Calculated properties

With TASK, we obtain for an O vacancy near the interface of SiO2 on GaN(1-100) (1.4 Å into the amorphous SiO2 from interface 2, at a site bonded to 2 Si) (remark: one site in one model; the same calculation in HSE06 missed its lab check) an effective electron correlation energy, U_eff, of the defect in charge state +1 of -0.81 eV. With HISS, we obtain for interstitial O in amorphous InGaZnO4 (cooled at 3 K/ps) (at a site where it rests at charge 0 as a peroxide ion, with O bonded to Zn at 1.97 Å, Ga at 2.11 Å, In at 2.29 Å, and O bonded to Zn at 2.08 Å, Zn at 2.14 Å, Fermi level at the conduction band minimum, against ½O2) (remark: a learned potential made the glass; not checked against measurements, and a related check on crystals missed; a single hole may be bound too weakly; one site in one model) an energy required to form the defect in charge state -1 of -0.17 eV. With HSE06-D3//r²SCAN+rVV10, we obtain for BuPO3H2 adsorbed on α-cristobalite SiO2(101) with 4.9 single silanols per nm² (associative (non-dissociative) adsorption at 0.61 nm⁻²) (remark: the same calculation in r2SCAN+rVV10 missed its lab check) a ΔE_ads (negative means binding) of -1.44 eV. With r²SCAN (VASP), we obtain for Mn on Ga's site at the extrinsic stacking fault on (111) in AsGa (No. 216) (q = -1) a net atomic charge of Mn from Bader analysis, site nearest the fault plane of 0.9 e, a distance from Mn on the site closest to the fault plane to its nearest As neighbor of 2.491 Å, a distance of the Mn atom from its nominal position when occupying the site nearest the fault plane of 0.01 Å, a manganese Bader net charge away from the fault (bulk-like site) of 0.9 e, a minimum Mn–As distance far from the fault plane of 2.485 Å and an off-site shift Δr(Mn) at a site remote from the fault of 0.01 Å. With HSE06 + Boltzmann transport with a constant mean free path, we obtain for MgYZn (No. 189) (relaxed using the r2SCAN functional) (remark: the same calculation in r2SCAN missed its lab check; so anisotropic that a polycrystal's value can lie far from the mean) a low-field ordinary Hall constant at 295 K for a field applied along the a direction (positive if hole-like) of 0.932 ×10⁻¹⁰ m³/C, a weak-field ordinary Hall constant at 295 K for a c-axis field (positive if hole-like) of 9.19 ×10⁻¹⁰ m³/C and a low-field ordinary Hall constant at 295 K, averaged over field directions (positive if hole-like) of 3.69 ×10⁻¹⁰ m³/C. With HSE06 at r²SCAN's lattice, we obtain for the C-Zn pair (C(O)–Zn(Ga)) in beta-Ga2O3 (No. 12) (charge +3, at a 4-fold site of Ga and a 3-fold site of O, C1 symmetry, local vibrational mode: the 2nd highest of 3) (remark: its lab check passed, but had no case like this) a vibrational frequency in the harmonic approximation of 1434 cm-1. With B2GP-PLYP-D3(BJ)//ωB97X-D3(BJ), we obtain for gaseous GeCl3(NEtMe) (name: trichloro(ethylmethylamino)germane) (remark: not checked against measurements; the ion is at best metastable) an IP_ad of 8.36 eV. Calculations on Al diffusing by the vacancy mechanism in RuTi (No. 221) (on the Ti sublattice, in a pair with one Ti vacancy) with RPBE on r²SCAN geometries (remark: not checked against measurements) yield an Eb(solute–vacancy), with Eb > 0 for attraction of -0.16 eV. Calculations on an O atom (bonded to 3 Ga; 2.42 Å from the defect) at an O vacancy (charge +2; the missing O was bonded to 4 Ga; nearest metals Ga at 2.1 Å, Ga at 2.1 Å, Ga at 2.1 Å, Ga at 2.2 Å and Ga at 3.3 Å) in a-In-Ga-O (cation ratio In:Ga = 1:2) with LAK on r²SCAN geometries (remark: such values missed their lab check; a learned potential made the glass) yield a NQCC C_Q for ¹⁷O of 6.18 MHz. Calculations on O-adatom-covered ε-TaN(10-11) (N-terminated) (supercell area of 1.12 nm²) with rev-vdW-DF2 (remark: not checked against measurements) yield a ΔEf per adsorbate at 0.9 nm^-2 vs. O2(g), mean of -4.71 eV, a ΔEf per adsorbate at 3.6 nm^-2 vs. O2(g), mean of -4.65 eV and a ΔEf per adsorbate at 5.4 nm^-2 vs. O2(g), mean of -4.28 eV. With PBEsol on r²SCAN geometries, we obtain for the recoil ejection of SiF from the surface of hydrogen-terminated silicon (100)-(2×1) with singly capped dimer atoms and 3.4 × 10¹⁴ cm⁻² of fluorine in place of hydrogen (whole SiF group kicked along the outward surface normal, 3 Si–Si bonds to the surface, group's Si atom 1.51 Å below the topmost atom, 1.18 nm² cell, 0 K) (remark: the same calculation in r2SCAN missed its lab check on differences between elements' cohesive energies) an unrelaxed removal energy of neutral SiF (all atoms fixed) of 6.39 eV. With DFT (PBEsol), we obtain for tetragonal P42/nmc HfO2 with Lu and Nb substituting 12.5% and 12.5% of the cations, respectively (unstressed, disorder represented by a single Hf24Lu4Nb4O64 quasirandom cell) (remark: the same calculation in r2SCAN+rVV10 missed its lab check) a tr(ε^S)/3 (static, relative) of 42.1, a smallest principal component of the clamped static dielectric tensor of 22.6, an intermediate principal value of the clamped static dielectric tensor of 46.7 and a largest principal static εr at constant strain of 57.2. With dielectric-dependent range-separated hybrid r²SCAN, we obtain for C on S's site in free-standing monolayer WSSe (Janus 2H) (remark: a charge is only barely stable; such values missed their lab check) a (+1/0) donor level above the valence band of 0.07 eV, a (+1/0) donor level below the conduction band of 2.69 eV and a (+1/0) transition level referenced to vacuum of -6.04 eV. With rev-vdW-DF2, we obtain for a parallel bilayer of H-MoTe2 in AbA AbA stacking (+2% equibiaxial strain, bottom-up stacking notation, uppercase anions) (remark: not checked against measurements; sensitive to the choice of valence shells) an energy relative to AbA BcB stacking of 100.67 meV per unit cell and a vertical distance between the nearest atomic planes of adjacent layers of 4.169 Å. With r²SCAN-D4//ωB97X-D3(BJ), we obtain for gaseous FeH2(CO)4⁺ (quartet, rearranged, cation of: tetracarbonyldihydridoiron) (remark: a ground state's spin is unsure) an Eel(doublet) − Eel(quartet) of -0.39 eV. With HSE06 hybrid DFT, we obtain for an adatom of F on free-standing monolayer PdS2 (pentagonal) (remark: such sites, shapes and spins missed their lab check) a net magnetic moment from spin at q = +1 of 0.0 Bohr magnetons, a F–S bond length to the nearest neighbor (q = +1) of 1.60 Å, a height of fluorine above the surface atomic plane of the 2D layer (charge state +1) of 1.35 Å, a Bader (QTAIM) charge of the F atom, q = +1 of -0.67 e, a net magnetic moment from spin at q = 0 of 1 Bohr magnetons and a F–S bond length to the nearest neighbor (q = 0) of 1.72 Å.